Simulation summary

V_O in low-density a-InGaZnO4 (5.53 g/cm³) (mean over samples, Fermi level at the conduction band minimum, against ½O2) was studied in r²SCAN (remark: a learned potential made the glass; not checked against measurements), where its formation plus migration energy for long-range diffusion, from the lowest-energy site, charge state +2 equals 3.66 eV.